formula	space group	case	method	remark	result	expt.
ordered In0.5Al0.5P	P-4m2	Bi_{P}	r²SCAN with HSE06 band edges	not converged with the cell's size; spin-orbit coupling matters here, and is left out	transition level ε(0/1+) measured from the VBM 0.32 eV; transition level ε(0/1+) measured down from the CBM 1.94 eV	-
monoclinic HfO2	P2_1/c	H_{i}-Y_{Hf} complex, overall spin moment 0 μB when the defect charge is 0, 1 μB when it is -1	HSE06 hybrid DFT	one charge is never the lowest (negative U)	transition level ε(1-/0) measured from the VBM 5.59 eV; transition level ε(1-/0) measured down from the CBM 0.13 eV	-
ordered Ga0.875Al0.125As	F-43m	F_{As}, ordered alloy, 16e site, 1 Al + 3 Ga neighbours at a mean 2.45 Å	DD-RSH-CAM	spin-orbit coupling matters here, and is left out	transition level ε(0/2+) measured from the VBM 0.59 eV; transition level ε(0/2+) measured down from the CBM 1.12 eV	-
rutile GeO2	P4_2/mnm	K_{i}	HSE06 + a hydrogenic model with r²SCAN's band mass	a lower state may be missing; the host's gap may be too narrow; this method missed its lab check	transition level ε(0/1+) measured from the VBM 3.75 eV; transition level ε(0/1+) measured down from the CBM 0.02 eV	-
Mg3CdTe4	P-43m	B on Te's site, an ordered alloy	r²SCAN+rVV10 with HSE06 band edges	spin-orbit coupling matters here, and is left out; a charge may not be stable; an unsure finite-size correction; the host's gap may be too narrow	transition level ε(3+/4+) measured from the VBM 0.01 eV; transition level ε(3+/4+) measured down from the CBM 2.74 eV	-
AlN	-	Hf_{Al}-Ga_{Al} complex, lowest-energy structure taken separately for each charge	DD-r²SCAN	its two charges lie on unlike sites or axes; not checked against measurements	transition level ε(1-/0) measured from the VBM 5.73 eV; pressure coefficient of ε(0/-1) − EV 30 meV/GPa; pressure coefficient of the depth of the (0/-1) charge transition level below the conduction band edge 14 meV/GPa	-
monoclinic ZrO2	P21/c	As on O's site, on the O site with 3 Zr neighbours at a mean 2.09 Å, net spin 0 μB at charge +1 and 1 μB at charge 0, in a metastable form at charge +1	HSE06 hybrid DFT	it has rearranged away from the named sites; one charge is never the lowest (negative U)	transition level ε(0/1+) measured from the VBM 3.74 eV; transition level ε(0/1+) measured down from the CBM 1.55 eV	-
zinc-blende ZnS	F-43m	Ag on Zn's site	r²SCAN with HSE06 band edges + a polaron self-interaction correction	less sure for a partly filled d or f shell; may be too deep; the host's gap may be too narrow; this method missed its lab check	transition level ε(1-/0) measured from the VBM 0.98 eV; transition level ε(1-/0) measured down from the CBM 2.39 eV	ZnS (phase not stated): defect level above the valence band 0.8 eV (for Ag, acceptor, approximate), defect level above the valence band 720 meV (for Ag, acceptor)
Si	-	Ga_{Si}-Al_{Si} complex, overall spin moment 0 μB when the defect charge is 0, 1 μB when it is -1	HSE06 hybrid DFT	-	transition level ε(1-/0) measured from the VBM 0.49 eV; transition level ε(1-/0) measured down from the CBM 0.65 eV	-
4H-SiC	-	N_{i}-Ti_{Si} complex, lowest-energy structure taken separately for each charge	r2SCAN meta-GGA	not checked against measurements	transition level ε(1-/0) measured from the VBM 1.10 eV; pressure coefficient of ε(0/-1) − EV 12 meV/GPa; pressure coefficient of the depth of the (0/-1) charge transition level below the conduction band edge -10 meV/GPa	-
rhombohedral Sb2Te3	R-3m	Be on Sb's site	HSE06 + a hydrogenic model with r²SCAN's band mass	an unsure finite-size correction; spin-orbit coupling matters here, and is left out; this method missed its lab check	transition level ε(1-/0) measured from the VBM 0.00 eV; transition level ε(1-/0) measured down from the CBM 0.47 eV	-
GaAs	-	Va_{Ga}-C_{As} complex, μ_tot(q = 0) = 0 μB, μ_tot(q = -1) = 1 μB, q = -1 in a metastable atomic configuration	DD-r²SCAN	the same atoms are lower as another defect; the pair isn't bound at some charges	transition level ε(1-/0) measured from the VBM 1.08 eV; transition level ε(1-/0) measured down from the CBM 0.27 eV	-
alpha-quartz SiO2	P3_221	Hf_{Si}-C_{Si} complex, lowest-energy structure taken separately for each charge	r2SCAN meta-GGA	not checked against measurements	transition level ε(0/1+) measured from the VBM 0.33 eV; pressure coefficient of ε(+1/0) − EV -104 meV/GPa; pressure coefficient of the depth of the (+1/0) charge transition level below the conduction band edge 197 meV/GPa	-
B-Nb2O5	C2/c	interstitial Pt	G0W0@r²SCAN + r²SCAN relaxation energies	a lower state may be missing; spin-orbit coupling matters here, and is left out; less sure for a partly filled d or f shell; an unsure finite-size correction; the host's gap is unsure; not converged with the cell's size; not checked against measurements	transition level ε(2+/4+) measured from the VBM 2.45 eV	-
corundum (Al2O3)	-	Va_{O}-C_{Al} complex, overall spin moment 2 μB when the defect charge is -1, 1 μB when it is -2	r2SCAN meta-GGA	the same atoms are lower as another defect; it has rearranged away from the named sites; this method missed its lab check	transition level ε(2-/1-) measured from the VBM 3.85 eV; transition level ε(2-/1-) measured down from the CBM 3.30 eV	-
ZnSe	-	Va_{Se}, lowest-energy structure taken separately for each charge	DD-r²SCAN	not checked against measurements	transition level ε(0/2+) measured from the VBM 1.62 eV; pressure coefficient of ε(+2/0) − EV -149 meV/GPa; pressure coefficient of the depth of the (+2/0) charge transition level below the conduction band edge 219 meV/GPa	-